DFT results

Mg3Cd4S5Se2 [R3m, #160] / r²SCAN0+SOC / computed smallest direct gap: 3.489 eV
Sn5GeSi3C [Cm, #8], -3% biaxial strain in the (001) plane / PET-OMat-S (machine-learned potential) (remark: without LO-TO splitting) / top zone-centre optical mode: 530 cm⁻¹
calcium gold fluoride (CaAuF5) [P-1, #2] / DFT-r2SCAN / volume per atom: 17.0 Å³ per atom
BeZn3Se2Te2 [Pmm2, #25], at 4.5 GPa / DFT-r2SCAN (remark: without LO-TO splitting) / top zone-centre optical mode: 507 cm⁻¹